Task: estimate the r2SCAN+rVV10 result for F/Mo(100) with 15.2 F atoms nm⁻² adsorbed on the originally clean surface (surface area of 0.79 nm² per cell) (remark: from a provisional projection; r2SCAN+rVV10's magnetism here may be an artefact).
Answer: ⟨ICOHP⟩ of intact Mo–Mo back bonds, before modification, surface Mo sites taking up 3 added F -2.18 eV and bond-averaged ICOHP for intact back bonds from surface Mo with 3 added F to neighboring Mo, after modification -1.65 eV